| compound | space group | method | result |
|---|---|---|---|
| Zn2MnO3 | Cc | r²SCAN+U | mean atomic volume 12.3 Å³ per atom |
| Sr3AsN | P21/m | r²SCAN+rVV10 | average electron effective mass 0.27 mₑ |
| intermetallic NiRu2Ir3 | No. 12 | r²SCAN | E_form 0.01 eV per atom |
| Ga8O5(BO4)(BO3)3 | No. 8 | r²SCAN | E_form -2.23 eV per atom |
| osmium chloride (OsCl6) | No. 162 | r²SCAN+rVV10 | distance between the nearest osmium and chlorine atoms 2.28 Å |
| PaHCl6 | No. 2 | r²SCAN+rVV10 shifted to the HSE06 gap | direct absorption onset at α = 1 μm⁻¹ 4.29 eV; computed absorption onset relative to the band gap 0.20 eV; direct absorption onset at α = 10 μm⁻¹ 4.40 eV; optical absorption coefficient for vertical transitions at a wavelength of 589 nm 0.00 per μm; theoretical maximum power conversion efficiency of a 0.5 μm thick solar cell from direct absorption 0.0 % |
| Rb6CaCl8 | R-3 | r²SCAN+rVV10 | computed min. direct gap 5.41 eV |
| iron diselenide | No. 64 | r²SCAN+rVV10 | Fe 3d electron count per atom (filled states) 6.5; Fe 3d-band center vs. E_F (occupied states) -3.00 eV; Se 4p electron count per atom (filled states) 4.4; Se 4p-band center vs. E_F (occupied states) -3.48 eV |
| lanthanum rhodium palladium phosphide (LaRhPdP2) | No. 129 | r²SCAN | density of states at the Fermi level 0.36 per eV per atom |
| barium cerium oxide (Ba2CeO4) | No. 139 | HSE | computed min. direct gap 4.45 eV; bandgap calculated with spin–orbit coupling (SOC) 4.12 eV; computed direct band gap with SOC 4.29 eV |
| CaMg3Zn | P21/m | r²SCAN | mean Bader atomic volume of calcium 17.7 Å3; mean Bader atomic volume of magnesium 18.4 Å3; mean Bader atomic volume of zinc 48.6 Å3 |
| Ba2(CO3)F2 | No. 60 | r²SCAN | m*_h,a 6.1 mₑ; hole effective mass along [010] 8.5 mₑ; effective hole mass along the crystallographic c axis 13 mₑ |